First-principles data

| Compound | Symmetry | System | Method | Remark | Substitution energy [eV] |
|---|---|---|---|---|---|
| monoclinic RhAgTe4 | No. 10 | antimony substitutional on silver (Sb_Ag), 1 of 4 replaced | LDA | doubtful: it includes the strain energy of another functional's geometry | -0.42 |
| orthorhombic Sr2Au4ZnAl3 | No. 21 | silver substitutional on gold (Ag_Au) (site 1 of 3), 1 of 12 replaced | r²SCAN | - | 0.85 |